Computed values

crystal, method, remark, E_c − E_F at the interface [eV], E_F − E_v at the interface [eV]
1L-Sb2Te3 contacted by NiTe2, r2SCAN+rVV10 with HSE06 band edges, "this method failed a lab check: a barrier's change between two contacts, against spectra", 0.0687, 0.665